Compound; Space group; System; Theory; Result
Sn7Ge; Cm; at 6 GPa; DFT-PBEsol; density of states within about 0.2 eV of the Fermi level 0.077 states/eV per atom
rhombohedral Lu2MgO6Rh; #148; -; DFT-PBEsol; "density of states within about 0.2 eV of the Fermi level 0.563 states/eV per atom; spin polarisation near the Fermi level -42.33 %; shear modulus (Hill average) 58.48 GPa; Young's modulus (Hill average) 150.9 GPa; elastic constant C11 265.0 GPa; elastic constant C12 123.2 GPa"
trigonal C5NbSi3Ti; #156; -; DFT-PBEsol; density of states within about 0.2 eV of the Fermi level 0.419 states/eV per atom
Y2Pt2Te; P-6m2; -; r2SCAN+rVV10; density of states within about 0.2 eV of the Fermi level 1.130 states/eV per atom